compound & symmetry & system & functional & remark & result & lab value \\
\hline
TiCo$_2$Ge & P4$_2$/mmc, tetragonal & - & PBEsol+DMFT & - & largest long-lived d-shell local moment in the paramagnetic state 0.389 Bohr magnetons; instantaneous d-shell moment (maximum over sites) 1.599 Bohr magnetons; quasi-particle mass in units of the bare band mass 1.587 & - \\
AlNb$_2$Mo & Immm, orthorhombic & - & PET-OMat-S (machine-learned potential) & - & bulk modulus 161 GPa & - \\
Fe5Co4Ni & P4/m & +4.5% shear strain between [100] and [001] & optPBE-vdW & - & N(E) within ~0.2 eV of E$_F$ 0.995 states/eV per atom; spin polarization near E$_F$ -72.18 %; maximum atom-resolved spin moment 2.661 Bohr magnetons & - \\
ScCuSe$_2$ & R$\bar{3}$m, rhombohedral & - & PBEsol & - & hole eff. mass (directional harmonic avg.) 0.343 m0; C$_{11}$ 66.34 GPa; C$_{12}$ 27.27 GPa; C$_{13}$ 48.32 GPa; C$_{33}$ 204.6 GPa & - \\
ordered Zr$_{0.5}$Ti$_{0.5}$Ir$_2$Cu & P4/mmm, tetragonal & - & SOGGA11 & - & N(E) within ~0.4 eV of E$_F$ 0.738 states/eV per atom & - \\
RhCo$_5$ & C2/m, monoclinic & - & SevenNet-l3i5 (machine-learned potential) & - & E$_{form}$ 0.03 eV/atom & - \\
Mo$_2$IrO$_6$ & P$\bar{3}$m1, trigonal & external pressure of 7.5 GPa & HSE06 & not the ground state & N(E) within ~0.2 eV of E$_F$ 0.115 states/eV per atom; spin polarization near E$_F$ 7.65 %; maximum atom-resolved spin moment 1.417 Bohr magnetons & - \\
Mn3Fe2Pt & P3m1 & - & optB88-vdW & not the ground state & total magnetic moment per atom 2.59 μB per atom & - \\
Co$_9$ZnGa$_2$ & P4/mmm, tetragonal & - & PBEsol & - & E$_{form}$ -0.02 eV/atom & - \\
PbZn4Se5 & I4/mmm & - & HSE06 & - & N(E) within ~0.2 eV of E$_F$ 0.090 states/eV per atom & - \\
ordered Ta$_{0.25}$Nb$_{0.75}$S$_2$ & Imm2, orthorhombic & external pressure of 3 GPa & rev-vdW-DF2 & - & volume per atom 17.9 A^3/atom & - \\
fcc gold & - & -1.2% axial strain in the [110] direction & r²SCAN & - & volumetric mass density 18.65 g/cm^3; average nearest-neighbor distance 2.883 Å; minimum first-shell coordination distance d$_{min}$ of Au 2.883 Å; maximum distance from Au to its first-shell neighbors 2.929 Å; average lateral strain 0.516 % & unstrained Au (native gold, Fm-3m): density 19.3 g/cm³ \\
C$_2$N$_2$O$_6$S$_2$ & C2/c, monoclinic & external pressure of 4.5 GPa & PET-OMat-S+D3(BJ) (machine-learned potential) & - & volume per atom 11.0 A^3/atom & - \\
Ba$_2$SrAl$_2$SnO$_9$ & P$\bar{3}$m1, trigonal & (0001)-plane biaxial strain: +1.5% & r²SCAN & doubtful: the average over energy may be far from the value at the Fermi level itself, and can even change the other way & N(E) within ~0.4 eV of E$_F$ 0.689 states/eV per atom & - \\
TiIrCuIn & F$\bar{4}$3m, cubic & - & PBEsol & - & bulk modulus 180 GPa & - \\
SiGeO4 & I-4 & +1.8% shear strain between [100] and [001] & WC & - & calculated direct band gap 5.241 eV & - \\
Ni$_7$Pd$_2$ & P$\bar{6}$2m, hexagonal & - & r²SCAN & doubtful: the result may have an error that comes from the set-up or the analysis & frequency of the lowest Γ-point optical mode (negative values denote imaginary frequencies) -473.0 1/cm & - \\
CH$_3$Br & Cmc2$_1$, orthorhombic & - & HSE06+D3 & - & frequency of the lowest Γ-point optical mode (negative values denote imaginary frequencies) 39.06 1/cm & - \\
C$_{10}$H$_{14}$O$_4$Pt & P$\bar{1}$, triclinic & (001)-plane biaxial strain: -2.4% & DD-RSH-CAM & - & calculated VBM–CBM gap 5.41 eV & - \\
ClIn$_{2}$O$_{4}$Sm & P4/mmm & - & SOGGA & - & E$_{form}$ -1.78 eV/atom & - \\
wolframite-type magnesium tungstate & - & -1.5% axial strain in the [010] direction & HSE06 & - & calculated direct band gap 5.040 eV; strain energy E$_s$ 1.435 meV/atom; uniaxial stress (+ tensile, − compressive) -2.744 GPa & unstrained MgWO4 (wolframite, P2/c): band gap 4.06 eV (direct, optical absorption) \\
Cd4SnTe5 & I4/mmm & - & PBEsol & - & E$_{form}$ -0.27 eV/atom & - \\
P$_4$SO$_6$ & P2$_1$/c, monoclinic & external pressure of 1 GPa & HSE06+D3(BJ) & without LO-TO splitting & highest phonon wavenumber at q = 0 (without LO–TO splitting) 1017 1/cm & - \\
ordered Hf$_3$Sn$_{0.5}$Si$_{0.5}$ & Pm$\bar{3}$, cubic & - & PBEsol & - & Poisson's ratio (Voigt–Reuss–Hill average) 0.323; longitudinal acoustic velocity (polycrystalline average) 3.848 km/s; aggregate shear-wave velocity V$_S$ 1.967 km/s; Θ$_D$ (elastic) 241.9 K & - \\
Pd6AuPt & P4/mmm & - & r²SCAN & - & calculated VBM–CBM gap 0.00 eV & - \\
HfPt$_7$ & I4/mmm, tetragonal & - & r²SCAN & - & E$_{form}$ -0.61 eV/atom & - \\
Ni$_4$Pd$_3$ & I4/mmm, tetragonal & - & PET-OMat-S (machine-learned potential) & without LO-TO splitting & highest phonon wavenumber at q = 0 (without LO–TO splitting) 256 1/cm & - \\
PbH$_4$ & I$\bar{4}$3m, cubic & - & GLLB-SC & - & conduction-band effective mass 4.30 m0 & - \\
Al$_2$Pt$_3$Cu$_2$ & R3m, rhombohedral & - & PBEsol & - & volumetric mass density 13.09 g/cm^3; average nearest-neighbor distance 2.551 Å; unit-cell parameter a 2.790 Å; c-axis lattice parameter 43.26 Å; average distance from the Al site to its 12 nearest neighbors 2.687 Å & - \\
BeNi$_2$Si & P4/mmm, tetragonal & - & r²SCAN & - & frequency of the lowest Γ-point optical mode (negative values denote imaginary frequencies) 160.0 1/cm & - \\
WPd$_3$ & Pm$\bar{3}$m, cubic & - & LDA & - & N(E) within ~0.4 eV of E$_F$ 1.410 states/eV per atom & - \\
C$_9$H$_4$Cl$_3$IO & P$\bar{1}$, triclinic & external pressure of 3 GPa & rVV10 & doubtful & conduction-band effective mass 1.90 m0 & - \\